Calculated properties

rhombohedral CdBrCl (R3m, no. 160) | DFT (PBE) | average volume per atom: 32 Å³ per atom
monoclinic Sb4H3Cl9 (Pm, no. 6) | r2SCAN+D4 | average volume per atom: 28 Å³ per atom
rhombohedral V5Al2C3 (vanadium aluminum carbide) (R-3m, no. 166) | r2SCAN meta-GGA | average volume per atom: 11 Å³ per atom
orthorhombic CsSrF3 (cesium strontium fluoride) (Pnma, no. 62) | r2SCAN meta-GGA | average volume per atom: 21 Å³ per atom
orthorhombic MgRh2B2 (magnesium rhodium boride) (Fddd, no. 70) | r2SCAN meta-GGA | average volume per atom: 13 Å³ per atom
tetragonal Ta6Zn17 intermetallic (P4/mmm, no. 123), no spin | r2SCAN meta-GGA | average volume per atom: 15 Å³ per atom
orthorhombic La3Co2O7 (lanthanum cobalt oxide) (Imm2, no. 44) | r2SCAN+U | average volume per atom: 13 Å³ per atom
trigonal Mg2ZnN2 (magnesium zinc nitride) (P3m1, no. 156) | r2SCANh | average volume per atom: 11 Å³ per atom